First-principles data

Q: What does HSE12s give for Zr₃Pt₂AuAl₃(10-10) surface (P-62m) (film thickness 11.8 Å)?
A: The electron work function is 3.64 eV.